Computed values

DFT (r2SCAN) predicts that a (110) slab of Ge2HfO6 (space group C2/c) has a surface energy of 0.91 J/m².

r2SCAN+D4 predicts that a (12-1) slab of O3P4S6 (space group P21/m) has a surface energy of 0.14 J/m².